OH⁻-induced Si–Si cleavage of SiH(SiH3)2-SiH3 in water (cluster model for Si), 3 further explicit waters, etchant at 1 mol/L, associative path by ωB97M-V/C-PCM//B3LYP-D4 (remark: this method missed its lab check; the change with temperature is unreliable) -> log10 k (Eyring, per bond, k in s⁻¹, 80 °C, 1 M etchant) 3.0
monoclinic gallium oxide, C incorporated on the O sublattice, on the O site with 3 Ga neighbours at a mean 1.91 Å, net spin 1 μB at charge +3 and 0 μB at charge +2, in a metastable form at charge +3 by r²SCAN (remark: it has rearranged away from the named sites; one charge is never the lowest (negative U); the host also self-traps holes; such barriers missed their lab check, and real ones can be far lower) -> height of the crossing point above the initial-state minimum in the configuration coordinate diagram, hole capture at q = +2 0.03 eV, activation barrier for capture of a hole at charge +2, Marcus model 0.03 eV
W(110)/m-HfO2(010)/W(110) stack with 5.6 extra O atoms per nm², W atom (bonded to 2 O at 2.13 to 2.17 Å and 8 W at 2.63 to 3.25 Å; in the electrode's outer plane) in a stack by r2SCAN ΔSCF (remark: atoms' shifts narrowly missed their lab check; one small model of the interface) -> W 4f7/2 core-electron binding energy (CEBE) from the Fermi level, with one-line calibration to experiment 31.56 eV, XPS binding-energy shift of W 4f referenced to the average line in the electrode's interior 0.47 eV
rutile TiO2 with 2 Sc for Ti and 2 interstitial Li in 8 formula units, lowest arrangement found, stress-free, space group C2, the ideal rutile cell's axes a ≤ b by LDA (remark: not checked against measurements) -> a 4.658 Å, b lattice parameter 4.758 Å, cell parameter along the c axis 2.958 Å, volume per formula unit 32.74 Å3, maximum lattice angle deviation from 90° 2.5 degrees
Pca2₁ Hf0.5Zr0.5O2 with Ge on 6.25% and Ti on 6.25% of the cation sites, stress-free, one quasi-random Hf14Zr14Ge2Ti2O64 cell by LDA (remark: not checked against measurements; uncertain, as one strain is very soft) -> B_H 200 GPa, Hill-averaged shear modulus 100 GPa
reaction 7 Al(CH3CH(CH2)CH3)3(g) + Ti(CH3)2Cp2(g) → Al3Ti(s) + 2 Al(CH3CH(CH2)CH3)2(CH3)(g) + 2 AlCp(g) + 17 CH3C(CH2)CH3(g) + 17/2 H2(g) by optB88-vdW//rev-vdW-DF2 (remark: this method missed its lab check, putting depositions too far uphill) -> ΔE_rxn (electronic) 14.16 eV, ΔG at 200 °C with each gas at 1 bar -3.86 eV, ΔG at 300 °C with each gas at 1 bar -7.07 eV, ΔG at 400 °C with each gas at 1 bar -10.28 eV
YAl (Cmcm), antisite disorder, long-range order parameter 0.00, where 1 is ordered and 0 random by LDA on PBEsol geometries (remark: even the perfect host changes shape in PBEsol, so it may not keep this structure; the lattice partly rebuilt itself on relaxing; a cell changed shape, which a film might not allow) -> g(E_F), electronic density of states per atom at the Fermi level 0.86 states/(eV atom), total energy per atom referenced to the perfect lattice 0.118 eV atom⁻¹
gas-phase dissociative electron attachment e⁻ + ZnH(OEt) → Zn(OEt)⁻ + H by CCSD(T)//ωB97X-D3(BJ) (remark: not checked against measurements) -> thermochemical threshold at 0 K 1.76 eV
reaction CH3C* → CH3* + C* on N-terminated ε-TaN(10-11) by harmonic transition-state theory on optB88-vdW//rev-vdW-DF2 (remark: the same calculation in rev-vdW-DF2 missed its lab check on barriers) -> decadic logarithm of the forward rate coefficient in s⁻¹ at 200 °C -4.9, decadic logarithm of the forward rate coefficient in s⁻¹ at 300 °C -1.8, decadic logarithm of the forward rate coefficient in s⁻¹ at 400 °C 0.4, 300 °C reverse rate constant per site at unit coverages, log10(k/s⁻¹) 2.2
the gas-phase ion-pair formation e⁻ + SiH3(nBu) → SiH2(nBu)⁺ + H⁻ + e⁻ by PBE0-D3(BJ)//ωB97X-D3(BJ) (remark: not checked against measurements) -> thermochemical threshold at 0 K 9.80 eV
a-SiO2 (4.1 OH/nm²), bis(acetylacetonato)dicarbonylruthenium adsorbed on a full inhibitor layer of bis(dimethylamino)dimethylsilane (bound by SiMe2(NMe2)2 + H* → SiC4H12N* + C2H7N; 2.1 per nm²), 1.45 nm² cell, gas at 10 Pa by transition-state theory on ωB97M-V//r2SCAN+rVV10 (remark: not checked against measurements; one patch of a glass that a learned potential made; the slab has a lower form; with estimated vibrations) -> log10(θ) at adsorption-desorption equilibrium for the intact molecule, 250 °C, reactions ignored -7.3
monoclinic HfO2 (P21/c), Si on Hf's site next to interstitial H, charge +1 by r²SCAN (remark: such values missed their lab check, which had only other elements; the frozen core may make Hf's shifts 10 to 20% too large) -> initial-state Hf 4f core-level binding energy shift relative to the pristine crystal for an atom 3.3 Å from the defect center 0.34 eV, initial-state Hf 4f ΔBE referenced to the defect-free host (1 atom, distance to defect center 3.4 Å, algebraic minimum over 2 nonequivalent sites at that distance) 0.05 eV, initial-state Hf 4f core-level binding energy shift relative to the pristine crystal for an atom 3.4 Å from the defect center (higher value of 2 inequivalent site types at that distance) 0.63 eV, initial-state Hf 4f core-level binding energy shift relative to the pristine crystal for an atom 3.5 Å from the defect center 0.08 eV, initial-state Hf 4f core-level binding energy shift relative to the pristine crystal for an atom 3.7 Å from the defect center 0.13 eV, initial-state Hf 4f core-level binding energy shift relative to the pristine crystal for an atom 4.0 Å from the defect center 0.26 eV
pair of neutral B and F atoms in vacuum, lowest electronic state found, head-on collision, by centre-of-mass energy by scalar-relativistic PBE0 (remark: not checked against measurements) -> distance of closest approach at 1 eV 0.896 Å, distance of closest approach at 3 eV 0.872 Å, distance of closest approach at 10 eV 0.808 Å, distance of closest approach at 30 eV 0.705 Å, distance of closest approach at 100 eV 0.548 Å, distance of closest approach at 300 eV 0.3755 Å
Ru(CH2C(CH)CH2) adsorbed on Ru(10-15) by r2SCAN+rVV10//rev-vdW-DF2 (remark: the same calculation in rev-vdW-DF2 missed its lab check) -> reaction energy of formation from solid ruthenium, gaseous CH4 and gaseous H2 3.05 eV
BaTiO3 (perovskite, 8 f.u. cell, 1 Y in place of Ti, 1 F in place of O), lowest arrangement found, stress-free, space group P1, pseudocubic axes a ≤ b ≤ c by GGA-PBEsol (remark: the same calculation in PBEsol on the r2SCAN+rVV10 structure missed its lab check) -> ion-clamped dielectric constant in the a direction 5.43, high-frequency dielectric constant along b 5.37, optical permittivity ε_∞ along c 5.24
the first intermediate in the aqueous cleavage of the Si-N bond of Si(NH2)3-N(SiH3)2 (a cluster model of silicon nitride) by H3PO4 with H3O⁺, 3 further explicit waters, etchant at 1 mol/L, its parts already together, associative path; at this point: adduct by B3LYP-D4/C-PCM -> internuclear distance of the scissile Si–N bond to the leaving group 1.744 Å, d(Si–O) of the new bond 1.681 Å, entering group–reaction centre–leaving group bond angle 110 degrees
yttrium aluminum carbide Y5Al3C4 (P4/mbm), r2SCAN structure by GGA-PBEsol -> resistivity–mean free path product for transport along a, constant-λ approximation 39.4 ×10⁻¹⁶ Ω m², resistivity–mean free path product for transport along c, constant-λ approximation 20.8 ×10⁻¹⁶ Ω m², ρλ product (constant mean free path, from the direction-averaged conductivity) 30.3 ×10⁻¹⁶ Ω m²
dissociation of adsorbed Ir(CH2CHCH) into Ir* and CH2CHCH* on Ir(111) by optB88-vdW//rev-vdW-DF2 (remark: the same calculation in rev-vdW-DF2 missed its lab check; the saddle has no imaginary mode on a rigid slab) -> energy barrier for the surface reaction from the adsorbed initial state 0.88 eV
the reaction CH2NH* → CH2* + NH* on Mo/Si-terminated tetragonal MoSi2(110) by optB88-vdW//rev-vdW-DF2 (remark: not checked against measurements) -> ΔE_rxn (species adsorbed separately) -0.57 eV
dissociative electron attachment to gas-phase AlF(NH2)2 producing AlF(NH2)⁻ and NH2 by PBE0-D3(BJ)//ωB97X-D3(BJ) (remark: not checked against measurements) -> thermochemical threshold at 0 K 3.04 eV
gaseous RuH(CO)2, name: dicarbonylhydridoruthenium by r2SCAN-D4//ωB97X-D3(BJ) (remark: not checked against measurements) -> vertical ionization energy 8.38 eV, first adiabatic ionization energy 7.46 eV, VEA 1.26 eV, AEA 1.84 eV, VDE (anion) 2.16 eV
amorphous Al2O3 with 7.2 OH per nm², N atom (in C12H31N4W; bonded to H, 2 C and W; donating an H bond to O) of reacted W(NtBu)2(NMe2)2 (turned into C12H31N4W (with H from the slab, on O)), coverage 0.45 per nm² by HSE06 ΔSCF on r2SCAN+rVV10 geometries (remark: not checked against measurements; one small patch, and a learned potential made the glass; the surface is metastable, as it has a lower form; other products may be lower) -> core-level N 1s binding-energy shift (relative to N bonded to 2 C and W in gaseous W(NtBu)2(NMe2)2) 1.92 eV
N2O adsorbed on bare bixbyite-structured In2O3(111), coverage 0.56 per nm², intact by r2SCAN+rVV10 -> shortest non-bonded adsorbate O to surface In distance 2.81 Å, largest change in N–O bond distance upon adsorption 0.015 Å, largest N-N bond length change, adsorbed minus free molecule -0.007 Å
O vacancy with 2 added F atoms near the amorphous HfO2/amorphous InGaZn4O7 interface, 2.7 Å into the amorphous InGaZn4O7 from interface 1 by r²SCAN (remark: one site in one model; includes a wider rearrangement of the stack; a lower structure may be missing; not checked against measurements) -> passivation reaction energy at the midgap Fermi level of amorphous InGaZn4O7, chemical potential set by F2 molecules (negative if exothermic) -5.84 eV, ΔE_rxn for passivation from 2 HF releasing H2 (exothermic negative), at mid-gap E_F of amorphous InGaZn4O7 -0.21 eV